Simulation summary

Q: What does r2SCAN give for cubic perovskite CsYbCl3 (Pm-3m)?
A: The lowest optical phonon frequency at Γ (imaginary shown as negative) is 44.29 1/cm and the n_e − n_o is 0.000.

Q: What does r2SCAN give for GaB2P3 (P3m1) (-1.6% biaxial strain in the (0001) plane)?
A: The lowest optical phonon frequency at Γ (imaginary shown as negative) is 112.9 1/cm.

Q: What does PET-MAD-S 1.6 (machine-learned potential) give for Li₂TlPO₄ (I4̄2m)?
A: The lowest optical phonon frequency at Γ (imaginary shown as negative) is 48.39 1/cm.

Task: estimate the HSE06 result for W₃Mo₃Al₂ (P4̄m2).
Answer: lowest optical phonon frequency at Γ (imaginary shown as negative) 91.05 1/cm

Task: estimate the LDA result for PdSe₂ (P2₁/c) (-1% biaxial strain in the (001) plane).
Answer: lowest optical phonon frequency at Γ (imaginary shown as negative) 49.09 1/cm

Task: estimate the r2SCAN result for CsSbO₂ (C2/c).
Answer: lowest optical phonon frequency at Γ (imaginary shown as negative) 48.69 1/cm, direction-averaged lattice contribution to the thermal conductivity at 300 K 1.430 W/(m·K) and average lattice thermal conductivity of the isotopically pure crystal at 300 K 1.431 W/(m·K)

Q: What does PBEsol give for ScInS₃ (R3c)?
A: The lowest optical phonon frequency at Γ (imaginary shown as negative) is 76.13 1/cm, the average high-frequency dielectric constant is 9.060, the directionally averaged long-wavelength refractive index is 3.010 and the n_e − n_o is -0.022.

Task: estimate the r2SCAN result for YSc2GaN4 (Pmm2) (on the lattice of YIn2GaN4).
Answer: lowest optical phonon frequency at Γ (imaginary shown as negative) 119.9 1/cm